Calculated properties

Calculations on gallium-site tantalum in CuAu-ordered Ga0.5Al0.5As (P-4m2) (chemically ordered alloy) with HSE06 (remark: spin-orbit coupling matters here, and is left out; less sure for a partly filled d or f shell) yield a donor level (+/0) above Ev of 0.83 eV and a donor ionization energy (+/0) of 1.02 eV.

With DD-r2SCAN, we obtain for interstitial Co in wurtzite GaN (P63mc) (net spin 3 μB at charge +2 and 2 μB at charge +1) a double donor level (2+/+) above Ev of 1.34 eV and a double donor level (2+/+) below Ec of 2.35 eV.

With r2SCAN with HSE06 band edges, we obtain for silicon-site silver in 3C-carborundum (remark: a lower state may be missing; less sure for a partly filled d or f shell) a donor level (+/0) above Ev of 0.39 eV and a donor ionization energy (+/0) of 1.84 eV.

Calculations on a copper interstitial defect in cubic indium monophosphide (F-43m) with DD-RSH-CAM + a hydrogenic model with r2SCAN's band mass (remark: a lower state may be missing; less sure for a partly filled d or f shell; this method missed its lab check) yield a donor level (+/0) above Ev of 1.45 eV and a donor ionization energy (+/0) of 0.00 eV.

With HSE06, we obtain for hafnium-site gold in monoclinic hafnium(IV) oxide (P21/c) (spin-polarized, total moment 1 μB at charge state -4 and 0 μB at charge state -5) (remark: it has rearranged away from the named sites; one charge is never the lowest (negative U); an unsure charge correction) a transition level (4−/5−) above Ev of 4.23 eV and a transition level (4−/5−) below Ec of 1.49 eV.

With rev-vdW-DF2, we obtain for Fe on W's site in free-standing monolayer 2H-WSe2 (remark: its spin or shape changed in this method; such values missed their lab check) a donor level (+/0) above Ev of 0.30 eV, a donor ionization energy (+/0) of 1.30 eV, an ε(+1/0) vs. vacuum of -5.02 eV, an acceptor ionization energy (0/−) of 1.23 eV, an acceptor level (0/−) below Ec of 0.37 eV and an ε(0/-1) vs. vacuum of -4.08 eV.

Calculations on B on Si's site next to C on O's site in α-quartz SiO2 (P3221) (in its lowest form at each charge) with DD-r2SCAN (remark: not checked against measurements) yield a donor level (+/0) above Ev of 4.94 eV, a linear pressure coefficient of ε(+1/0) − E_VBM of 45 meV/GPa and a pressure dependence of the (+1/0) level depth below EC, d(EC − ET)/dP of 84 meV/GPa.

Calculations on a native nitrogen interstitial in wurtzite aluminium nitride (ground-state configuration in each charge state) with r2SCAN (remark: not checked against measurements) yield an acceptor ionization energy (0/−) of 2.13 eV, a linear pressure coefficient of ε(0/-1) − E_VBM of -5 meV/GPa and a pressure dependence of the (0/-1) level depth below EC, d(EC − ET)/dP of 47 meV/GPa.

Calculations on a tantalum interstitial defect in c-boron nitride with HSE06 (remark: a lower state may be missing; not converged with the cell's size; spin-orbit coupling matters here, and is left out; less sure for a partly filled d or f shell; the host's gap may be too narrow; the guest may have taken a host atom's site; this method missed its lab check) yield a transition level (3+/+) above Ev of 1.81 eV, a transition level (3+/+) below Ec of 3.98 eV, a transition level (+/−) above Ev of 4.12 eV and a transition level (+/−) below Ec of 1.67 eV.

With HSE06, we obtain for a single W atom adsorbed on a free-standing 2H-WS2 monolayer at +2% biaxial strain (remark: the same atoms are lower as another defect; a charge is only barely stable; such values missed their lab check) an acceptor ionization energy (0/−) of 1.82 eV, an acceptor level (0/−) below Ec of 0.05 eV and an ε(0/-1) vs. vacuum of -4.20 eV.

With r2SCAN with HSE06 band edges, we obtain for silicon-site carbon in sinoite (disilicon dinitride oxide) (remark: an unsure finite-size correction; the host's gap may be too narrow; the carriers probably lie mostly on the host's atoms) a transition level (0/2−) above Ev of 5.24 eV and a transition level (0/2−) below Ec of 1.38 eV.

With r2SCAN with HSE06 band edges + a polaron self-interaction correction, we obtain for Ge on Hf's site in HfZrO4 (P-1) (an ordered alloy) (remark: a charge may not be stable; the host's gap may be too narrow; the carriers probably lie mostly on the host's atoms) a donor level (+/0) above Ev of 0.83 eV and a donor ionization energy (+/0) of 4.55 eV.

Calculations on Ca on Ti's site in rutile TiO2 (P42/mnm) with DD-RSH-CAM yield an acceptor ionization energy (0/−) of 0.43 eV, an acceptor level (0/−) below Ec of 3.65 eV, a double acceptor level (−/2−) above Ev of 0.89 eV and a double acceptor level (−/2−) below Ec of 3.19 eV.

Calculations on germanium-site erbium in α-germanium(II) telluride with r2SCAN+rVV10 with HSE06 band edges + a hydrogenic model with r2SCAN's band mass (remark: spin-orbit coupling matters here, and is left out; this method missed its lab check; 4f levels left out) yield a donor level (+/0) above Ev of 0.72 eV and a donor ionization energy (+/0) of 0.00 eV.

Calculations on interstitial Si in zinc-blende AlAs (F-43m) with HSE06 (remark: a lower state may be missing; a charge may not be stable; this method missed its lab check) yield an acceptor ionization energy (0/−) of 2.00 eV and an acceptor level (0/−) below Ec of 0.09 eV.

Calculations on a copper interstitial defect in ordered GeSe0.75S0.25 (P-1) (chemically ordered alloy) with DD-RSH-CAM + a hydrogenic model with r2SCAN's band mass (remark: a lower state may be missing; less sure for a partly filled d or f shell; this method missed its lab check) yield a donor level (+/0) above Ev of 1.40 eV and a donor ionization energy (+/0) of 0.01 eV.

Calculations on aluminum-site phosphorus in ordered In0.125Al0.875N (Cm) (ordered compound, not a random alloy, Wyckoff site 2a, 4 × N at d_avg = 1.91 Å) with r2SCAN with HSE06 band edges (remark: the host's gap may be too narrow) yield a transition level (2+/0) above Ev of 3.58 eV and a transition level (2+/0) below Ec of 0.95 eV.

Calculations on interstitial N in zinc-blende ZnSe (F-43m) with r2SCAN with HSE06 band edges (remark: a lower state may be missing; the host's gap may be too narrow) yield a donor level (+/0) above Ev of 0.70 eV, a donor ionization energy (+/0) of 1.72 eV, an acceptor ionization energy (0/−) of 1.84 eV and an acceptor level (0/−) below Ec of 0.58 eV.

With DD-r2SCAN, we obtain for a vacancy of Si next to interstitial O in diamond cubic Si (Fd-3m) (in its lowest form at each charge) an acceptor ionization energy (0/−) of 0.82 eV, a linear pressure coefficient of ε(0/-1) − E_VBM of 19 meV/GPa and a pressure dependence of the (0/-1) level depth below EC, d(EC − ET)/dP of -36 meV/GPa.

Calculations on the K adatom defect in free-standing monolayer GaS with rev-vdW-DF2 (remark: a carrier spreads over the cell; such values missed their lab check) yield a donor level (+/0) above Ev of 2.04 eV, a donor ionization energy (+/0) of 0.39 eV, an ε(+1/0) vs. vacuum of -4.41 eV, an acceptor ionization energy (0/−) of 2.46 eV, an acceptor level (0/−) below Ec of -0.03 eV and an ε(0/-1) vs. vacuum of -3.98 eV.

Calculations on C on O's site in β-Ga2O3 (C2/m) (on the O site with 3 Ga neighbours at a mean 1.87 Å, net spin 1 μB at charge +5 and 0 μB at charge +4) with HSE06 (remark: it has rearranged away from the named sites; the same atoms are lower as another defect; an unsure charge correction) yield a transition level (5+/4+) above Ev of 0.54 eV and a transition level (5+/4+) below Ec of 3.67 eV.

Calculations on OH on Se's site in free-standing monolayer InSe with dielectric-dependent range-separated hybrid r2SCAN (remark: such values missed their lab check) yield a donor level (+/0) above Ev of 2.07 eV, a donor ionization energy (+/0) of 1.11 eV, an ε(+1/0) vs. vacuum of -4.88 eV, an acceptor ionization energy (0/−) of 2.40 eV, an acceptor level (0/−) below Ec of 0.78 eV and an ε(0/-1) vs. vacuum of -4.55 eV.

With dielectric-dependent range-separated hybrid r2SCAN, we obtain for Sn substitutional at the S site of freestanding single-layer 1T-HfS2 (remark: depends on the cell's size; such values missed their lab check) an acceptor ionization energy (0/−) of 2.66 eV, an acceptor level (0/−) below Ec of 0.40 eV and an ε(0/-1) vs. vacuum of -4.84 eV.

Calculations on a palladium interstitial defect in monoclinic zirconium(IV) oxide (P21/c) with G0W0 from r2SCAN + r2SCAN relaxation energies (remark: a lower state may be missing; less sure for a partly filled d or f shell; an unsure finite-size correction; a charge may not be stable; the host's gap may be too narrow; not converged with the cell's size; not checked against measurements) yield a triple donor level (3+/2+) above Ev of 0.06 eV.

Calculations on Mo on Cd's site in wurtzite CdS (P63mc) with HSE06 (remark: less sure for a partly filled d or f shell) yield a double donor level (2+/+) above Ev of 1.31 eV, a double donor level (2+/+) below Ec of 0.92 eV, a donor level (+/0) above Ev of 1.90 eV and a donor ionization energy (+/0) of 0.33 eV.

Calculations on yttrium-site tantalum in Y3Al5O12 garnet with G0W0 from r2SCAN + r2SCAN relaxation energies (remark: spin-orbit coupling matters here, and is left out; less sure for a partly filled d or f shell; the host's gap may be too narrow; not converged with the cell's size; not checked against measurements) yield a double donor level (2+/+) above Ev of 3.93 eV.

With HSE06, we obtain for Zn on Ge's site in diamond-cubic Ge (Fd-3m) (remark: an unsure finite-size correction; spin-orbit coupling matters here, and is left out; may be too deep; a charge may not be stable; this method missed its lab check) an acceptor ionization energy (0/−) of 0.21 eV, an acceptor level (0/−) below Ec of 0.55 eV, a double acceptor level (−/2−) above Ev of 0.33 eV and a double acceptor level (−/2−) below Ec of 0.43 eV. Experiment gives Ge (Fd-3m) a defect level above the valence band of 0.03 eV (for Zn, first acceptor level), a defect level above the valence band of 0.09 eV (for Zn, double acceptor, second hole) and a defect level above the valence band of 0.03 eV (for Zn, double acceptor, 0/-, Hall effect).

With DD-RSH-CAM, we obtain for N on O's site in MgO (Fm-3m) (remark: the carriers may be the host's own; a charge may not be stable; the host's gap may be too wide; this method missed its lab check) a transition level (3+/+) above Ev of 1.64 eV and a transition level (3+/+) below Ec of 6.89 eV.

Calculations on B adsorbed on free-standing single-layer 2H-MoS2 with rev-vdW-DF2 (remark: such values missed their lab check) yield a double donor level (2+/+) above Ev of -0.59 eV, a double donor level (2+/+) below Ec of 2.32 eV and an ε(+2/+1) vs. vacuum of -6.75 eV.

With DD-RSH-CAM + a hydrogenic model with r2SCAN's band mass, we obtain for tin-site potassium in alpha-tin(II) oxide (P4/nmm) (remark: an unsure finite-size correction; the host's gap may be too wide; this method missed its lab check) an acceptor ionization energy (0/−) of 0.11 eV and an acceptor level (0/−) below Ec of 0.39 eV.

With r2SCAN, we obtain for germanium-site silver in argutite (germanium(IV) oxide) (ground-state configuration in each charge state) (remark: not checked against measurements) an acceptor ionization energy (0/−) of 0.88 eV, a linear pressure coefficient of ε(0/-1) − E_VBM of 11 meV/GPa and a pressure dependence of the (0/-1) level depth below EC, d(EC − ET)/dP of 41 meV/GPa.

With HSE06, we obtain for aluminum-site phosphorus in α-aluminum(III) oxide (R-3c) (ground-state configuration in each charge state) (remark: not checked against measurements) an acceptor ionization energy (0/−) of 6.14 eV, a linear pressure coefficient of ε(0/-1) − E_VBM of 19 meV/GPa and a pressure dependence of the (0/-1) level depth below EC, d(EC − ET)/dP of 33 meV/GPa.